Computed values

Q: What does r2SCAN+rVV10 give for Fe_2 on the (101) surface of α-cristobalite SiO₂ bearing 4.9 F atoms per nm² (most favorable stacked or standing-up configuration) (remark: the heaped form may be barely stable, or a saddle)?
A: The shortest Fe-Fe internuclear distance in the cluster is 2.24 Å, the distance to the nearest surface F atom is 3.33 Å, the cluster charge by Bader (QTAIM) partitioning is 0.08 e, the net Hirshfeld spin moment of the cluster is 7.8 Bohr magnetons and the cluster adhesion energy referenced to the unrelaxed gas-phase cluster in its supported shape (positive means bound) is 0.20 eV.